According to PBEsol, the (001) surface of GeO2 (I41/amd) (6.8 Å film) has a surface energy of 1.9 J/m2.
According to PBEsol, a (110)-oriented surface of ZnTe (13.1-Å-thick slab) (remark: doubtful: it includes the strain energy of another functional's geometry) has a surface energy of 0.3 J/m2. In experiments on the (110) surface of ZnTe (F-43m), the surface energy is 0.56 J/m² ((110) face, fracture energy, fracture experiments).
According to PBE, the (110) surface of bcc Fe (Im-3m) (5.9 Å film) (remark: doubtful: it includes the strain energy of another functional's geometry) has a surface energy of 2.7 J/m2. Measurements on Fe (Im-3m) find a mean surface energy of 1.95 J/m².
According to PBEsol, a (110)-oriented surface of CuTlSe₂ (I-42d) (4.1-Å-thick slab) has a surface energy of 0.3 J/m2.
According to PET-OMAD-S+D3(BJ) (machine-learned potential), a (010)-oriented surface of In₂GaP₂As (Imm2) (8.2-Å-thick slab) has a surface energy of 0.9 J/m2.
At the PBE level, the (10-10) surface of TaMoN2 (P-3m1) (7.4 Å film) (remark: doubtful: it includes the strain energy of another functional's geometry) shows a surface energy of 2.1 J/m2.
According to PBE, a (100)-oriented surface of WGeSi (I4mm) (6.6-Å-thick slab) has a surface energy of 2.3 J/m2.
At the PBEsol level, a (100)-oriented surface of In₂GaSb₃ (Imm2) (6.8-Å-thick slab) shows a surface energy of 0.5 J/m2.
According to EAM (force field), the (100) surface of W2Mo (C2/m) (9.5 Å film) has a surface energy of 2.7 J/m2.
According to PBEsol, the (110) surface of FePtNi2 (Imma) (4.2 Å film) has a surface energy of 2.1 J/m2.
According to PET-OMAD-S (machine-learned potential), the (110) surface of zinc-blende AlAs (F-43m) (6.0 Å film) has a surface energy of 0.8 J/m2.
At the LAK level, a (11-20)-oriented surface of ordered Ga₀.₅Al₀.₅P (P3m1) (7.8-Å-thick slab) (remark: doubtful: it includes the strain energy of another functional's geometry) shows a surface energy of 0.9 J/m2.
According to PBEsol, a (110)-oriented surface of InN (F-43m) (8.8-Å-thick slab) has a surface energy of 1.5 J/m2.
According to PET-MAD-S 1.6 (machine-learned potential), a (100)-oriented surface of SnSi₂CGe₂ (Imm2) (7.5-Å-thick slab) has a surface energy of 1.3 J/m2.
At the PBE level, a (11-20)-oriented surface of HfMoC (P3m1) (7.8-Å-thick slab) shows a surface energy of 2.7 J/m2.
According to r2SCAN+D3(BJ)-ATM+SOC, the (100) surface of matlockite-type SrFCl (P4/nmm) (8.3 Å film) (remark: doubtful: it includes the strain energy of another functional's geometry) has a surface energy of 0.6 J/m2.
At the PBE level, a (11-20)-oriented surface of ordered Ga₀.₅Al₀.₅Sb (R3m) (8.7-Å-thick slab) (remark: doubtful: it includes the strain energy of another functional's geometry) shows a surface energy of 0.5 J/m2.
According to MACE-MPA-0+D3(BJ) (machine-learned potential), a (110)-oriented surface of HfSiO₄ (I4₁/amd) (9.3-Å-thick slab) has a surface energy of 1.6 J/m2.
At the PBE level, a (001)-oriented surface of ordered Ge₀.₅Sn₀.₅O₂ (P2₁/c) (7.7-Å-thick slab) shows a surface energy of 1.2 J/m2.
At the WC level, a (001)-oriented surface of rutile-type MnF₂ (6.6-Å-thick slab) (remark: not the ground state; doubtful: it includes the strain energy of another functional's geometry) shows a surface energy of 0.5 J/m2.
At the PBE level, a (010)-oriented surface of PdNiGeSi (Pmc2₁) (6.1-Å-thick slab) shows a surface energy of 1.4 J/m2.
According to LDA, a (100)-oriented surface of TiGeSb (P4/nmm) (5.5-Å-thick slab) (remark: doubtful: it includes the strain energy of another functional's geometry) has a surface energy of 1.7 J/m2.
At the PET-OMAD-S (machine-learned potential) level, the (110) surface of Hf3TiC2N2 (P4mm) (4.5 Å film) shows a surface energy of 1.6 J/m2.
At the RPBE level, a (100)-oriented surface of HfCoNiSi₂ (I-4m2) (5.6-Å-thick slab) (remark: doubtful: it includes the strain energy of another functional's geometry) shows a surface energy of 2.3 J/m2.
At the PBEsol level, a (11-20)-oriented surface of ordered Mg₀.₅Cd₀.₅Te (R3m) (9.3-Å-thick slab) shows a surface energy of 0.3 J/m2.
According to MACE-MPA-0 (machine-learned potential), the (100) surface of La2NiS4 (I4/mmm) (4.7 Å film) has a surface energy of 0.4 J/m2.
According to LDA, a (010)-oriented surface of ordered Hf₀.₅Zr₀.₅O₂ (Pmmn) (7.1-Å-thick slab) (remark: doubtful: it includes the strain energy of another functional's geometry) has a surface energy of 1.6 J/m2.
At the PET-OMat-S (machine-learned potential) level, a (11-20)-oriented surface of ordered In₀.₂Al₀.₈Sb (R3m) (4.5-Å-thick slab) shows a surface energy of 0.4 J/m2.
At the r2SCAN+D3(BJ)-ATM level, a (100)-oriented surface of ordered CdS₀.₂Se₀.₈ (Imm2) (6.5-Å-thick slab) (remark: doubtful: it includes the strain energy of another functional's geometry) shows a surface energy of 0.5 J/m2.
At the PBE level, a (0001)-oriented surface of TaSi (P6₃/mmc) (14.8-Å-thick slab) (remark: doubtful: it includes the strain energy of another functional's geometry) shows a surface energy of 1.3 J/m2.
According to PET-OMat-S (machine-learned potential), a (100)-oriented surface of PtNi₆ (C2/m) (14.9-Å-thick slab) has a surface energy of 2.4 J/m2.
According to PBE, a (001)-oriented surface of CsI₃ (Pnma) (5.2-Å-thick slab) has a surface energy of 0.0 J/m2.